{"compound": "nitrogen-on-oxygen substitutional defect in InGaZnO₄ (amorphous, low density, 5.53 g/cm³)", "system": "O site with Ga–O = 1.86 Å, Zn–O = 1.96 Å and In–O = 2.11 Å before defect formation", "method": "HSE06 (relaxed in HSE06)", "remark": "a learned potential made the glass; not checked against measurements, and a related check on crystals missed; the RPA puts such levels lower in energy; one site in one model", "transition level (-/+) below E_c [eV]": 0.90}
{"compound": "alpha-quartz silicon dioxide", "system": "complex of C at the Si position and Ge at the Si position, charge 0, C1 symmetry, local vibrational mode: the 3rd highest of 5, in a phonon gap", "method": "r²SCAN", "remark": "its lab check passed, but had no case like this", "harmonic wavenumber ν̃ [1/cm]": 963, "harmonic frequency with ¹³C substituted for ¹²C at the defect C atom [1/cm]": 942}